At the HSE06 level, a substitutional magnesium impurity at the germanium site in quartz-type germanium(IV) oxide (charge -1, spin 1/2, about C2 symmetry, nucleus: Ge with 4 O at 1.73 to 1.74 Å, 4.43 Å from the atom with the most spin, mean of 2 alike) (remark: the isotropic part lacks core polarization) shows a principal HFCC A(⁷³Ge), smallest in magnitude of 0.67 MHz, a principal HFCC A(⁷³Ge), intermediate in magnitude of 0.71 MHz and a largest-magnitude principal value of the ⁷³Ge hyperfine tensor of 0.74 MHz.

According to HSE06, the cobalt interstitial in α-germanium (at the measured lattice, charge +1, spin 1, about Td symmetry, nucleus: Ge with 4 Ge at 2.45 to 2.49 Å and 1 Co at 2.85 Å, 2.85 Å from the atom with the most spin, mean of 6 alike) (remark: the isotropic part lacks core polarization) has a principal HFCC A(⁷³Ge), smallest in magnitude of -4.70 MHz, a principal HFCC A(⁷³Ge), intermediate in magnitude of -4.94 MHz and a largest-magnitude principal value of the ⁷³Ge hyperfine tensor of -5.11 MHz.

According to HSE06, vanadium (V, which isn't a vacancy) on Si's site in zinc-blende SiGe [F-43m] (an ordered alloy, charge -1, spin 1, about Td symmetry, nucleus: Ge with 3 Si at 2.38 to 2.39 Å and 1 V at 2.47 Å, 2.47 Å from the atom with the most spin, mean of 4 alike) (remark: the isotropic part lacks core polarization) has a principal HFCC A(⁷³Ge), smallest in magnitude of 22.8 MHz, a principal HFCC A(⁷³Ge), intermediate in magnitude of 22.8 MHz and a largest-magnitude principal value of the ⁷³Ge hyperfine tensor of 26.7 MHz.

At the HSE06 level, Ga on Al's site next to Ge on Al's site in α-Al2O3 [R-3c] (charge 0, spin 1/2, about C3 symmetry, nucleus: Ge with 6 O at 1.97 to 2.12 Å, part of the defect and with the most spin) (remark: this charge is never the stable one; the isotropic part lacks core polarization) shows a principal HFCC A(⁷³Ge), smallest in magnitude of -1643 MHz, a principal HFCC A(⁷³Ge), intermediate in magnitude of -1643 MHz and a largest-magnitude principal value of the ⁷³Ge hyperfine tensor of -1645 MHz.